formula & symmetry & case & theory & remark & result \\
\hline
Cd4SSe2Te & P-4m2 & at 6 GPa & HSE06 & - & calculated band gap 1.60 eV \\
In₂AlN₃ & P3m1 & - & PET-OMAD-S (machine-learned potential) & - & mean lattice thermal conductivity at 300 K 52.41 W/(m K); lattice thermal conductivity across the c axis at 300 K 57.70 W/(m K); lattice thermal conductivity along the c axis at 300 K 41.83 W/(m K); mean lattice thermal conductivity at 300 K with a single isotope of each element 52.75 W/(m K) \\
RhNi₂Al₃ & P3̄m1 & - & r2SCAN & - & resistivity at 300 K 10.7 μΩ cm \\
CrSnO2 & P63/mmc & +1.5% biaxial strain in the (11-20) plane & LDA (VWN) & - & largest spin moment on one atom 2.629 μB \\
Ti2PtAl3 & Cmmm & - & PBEsol & - & volume 15.2 Å³ per atom \\
Cd₂HfZn₃ & P4/mmm & - & HSE06 & - & bulk modulus 75 GPa \\
InSiS₃ & C2/m & - & HSE06+D3(BJ) & - & hole mass (harmonic mean over directions) 1.093 m_e; shear modulus (Hill average) 18.28 GPa; Young's modulus (Hill average) 47.32 GPa; Poisson's ratio (Hill average) 0.295 \\
TaNbCu₃Al₃ & P4mm & +3% equibiaxial strain in (001) & HSEsol & - & density of states within about 0.2 eV of the Fermi level 0.374 states/eV per atom; energy relative to the unstrained cell 17.40 meV/atom; mean in-plane stress, positive in tension 5.782 GPa \\
GaAlB₂N₄ & Cm & (100)-plane biaxial strain: -2.4%, cell clamped out of plane & TPSSh & - & calculated band gap 4.70 eV \\
HfSe & P6₃/mmc & - & r2SCAN & - & volume 19.2 Å³ per atom \\
ordered Zr₀.₅Ti₀.₅N & P6̄m2 & - & PET-OMAD-S (machine-learned potential) & without LO-TO splitting & top optical phonon 672 cm⁻¹ \\
BeMg₂Zn₂Te₅ & R3m & uniaxial [11̄00] strain of -1.2% & r2SCAN & - & static permittivity 8.9 \\
ZnReO3 & R-3 & - & DSH & - & calculated smallest direct gap 1.205 eV \\
Mg2Cd3S4Se & R3m & +1.5% biaxial strain in the (10-10) plane & DSH & - & calculated band gap 2.58 eV \\
BeCdO₂ & Pmc2₁ & - & N12 & - & lowest optical phonon at the zone centre (negative if imaginary) 81.73 cm⁻¹; mean electronic relative permittivity 4.460; long-wavelength refractive index (mean over directions) 2.112 \\
TiSn₂Se₆ & P3̄1m & - & HSE06+D3(BJ) & doubtful & calculated band gap 0.20 eV \\
CaTlInCl4 & Cm & - & PET-OMAD-S (machine-learned potential) & - & elastic Debye temperature 145.3 K \\
CaGeTe₂ & R3̄m & pressure: 3 GPa & r2SCAN & - & volume 28.2 Å³ per atom \\
LuInSe₂ & R3m & +0.5% equibiaxial strain in (0001) & PET-MAD-S 1.6 (machine-learned potential) & - & volume 27.9 Å³ per atom \\
BaSrTiSe₄ & P2₁/m & - & HSE06 & - & mean distance from Se to its nearest neighbour 2.365 Å \\
TaTiW₂ & Fm3̄m & - & rMS-RPBEl & - & volume 16.3 Å³ per atom \\
Ta₂W₂Ti & P1̄ & - & r2SCAN & - & volume 16.8 Å³ per atom \\
Tl₂NbIO₆ & R3m & - & LDA & - & calculated band gap 2.72 eV \\
Cd₃Zn₃S₅Se & P3m1 & - & LDA & doubtful: it includes the strain energy of another functional's geometry & energy of formation -0.73 eV per atom \\
Ti4Al3 & I4/mmm & - & PET-OMat-S (machine-learned potential) & - & volume 16.7 Å³ per atom \\
AcCuTeO₆ & P312 & under +1.2% shear between [112̄0] and [0001] & PBEsol & - & largest spin moment on one atom 0.930 μB; energy relative to the unstrained cell 0.359 meV/atom; shear stress 0.698 GPa \\
Al2In3Ga3N8 & P3m1 & - & PBEsol & - & volume 12.6 Å³ per atom \\
ordered ScTe₀.₅S₀.₅ & R3m & (112̄0)-plane biaxial strain: +2%, cell clamped out of plane & vdW-DF & doubtful: the average over energy may be far from the value at the Fermi level itself, and can even change the other way & density of states within about 0.2 eV of the Fermi level 0.319 states/eV per atom \\
HfNiAs & P6₃/mmc & - & HSE06 & - & density of states within about 0.2 eV of the Fermi level 0.448 states/eV per atom; shear modulus (Hill average) 80.28 GPa; Young's modulus (Hill average) 208.5 GPa; elastic constant C11 313.9 GPa; elastic constant C12 176.7 GPa; elastic constant C13 100.8 GPa \\
Fe₂CuAl₃ & P4/mmm & uniaxial [110] strain of +1.5% & PBEsol & - & density of states within about 0.2 eV of the Fermi level 0.780 states/eV per atom; spin polarisation near the Fermi level -29.41 %; largest spin moment on one atom 0.188 μB; energy relative to the unstrained cell 2.256 meV/atom; uniaxial stress, positive in tension 4.066 GPa \\
SrInS₂Cl & C2/m & using the SrBiS₂Cl cell parameters & PBEsol & - & lowest optical phonon at the zone centre (negative if imaginary) -28.79 cm⁻¹; mean electronic relative permittivity 5.004; long-wavelength refractive index (mean over directions) 2.237 \\
Sn₂OF₂ & C2/m & - & HSE06 & - & calculated band gap 3.15 eV \\